cubic RuTi (space group Pm-3m, No. 221), slip on (100) with slip vector [001]
functional: RPBE on r²SCAN geometries
remark: not checked against measurements
unstable SFE with out-of-plane relaxation only: 2317 mJ/m²